Calculated properties

HISS gives Co4Pd3Ni3 in P3m1, trigonal (+1% axial strain in the [11-20] direction) a calculated band-gap energy of 0.0 eV.
DFT-PBEsol gives LaAl4ScO9 in Cm an average Al-site bond length (first coordination sphere) of 2.098 angstrom.
DFT-r2SCAN gives CoCu in R-3m, rhombohedral (P = 10 GPa) a lattice parameter a of 2.437 angstrom, a unit-cell parameter c of 12.48 angstrom, a crystal density of 9.507 g/cm^3 and a ⟨d_NN⟩ of 2.437 angstrom.
DFT (LDA) predicts that Mn2SeTe in P3m1, trigonal (remark: not the ground state) has a volume of 27 Å³/atom.